Calculated properties

Q: What does ωB97M(2)//PBE0-D3(BJ) give for gaseous ReF (remark: a ground state's spin is unsure)?
A: The energy of the septet relative to the quintet is 14.6 kJ/mol.

Q: What does HISS give for N_{Al} in w-aluminum nitride (total magnetic moment 1 μB for q = -3 and 0 μB for q = -4, metastable configuration at q = -3) (remark: an unsure charge correction; such values missed their lab check)?
A: The reorganization energy in charge state -3, from the optimized geometry of charge state -4 is 1.75 eV and the reorganization energy in charge state -4, from the optimized geometry of charge state -3 is 1.33 eV.